Simulation summary

Calculations on an ordered monolayer of the alkyne C6H10 (R-C≡CH → RCC* + ½ H2, R = butyl) on bare (110)-oriented NiAl surface with BEEF-vdW on rev-vdW-DF2 geometries (remark: this kind of calculation missed its lab check) yield a preferred areal density based on per-molecule energy (3.46 versus 4.33) of 4.33 molecules/nm².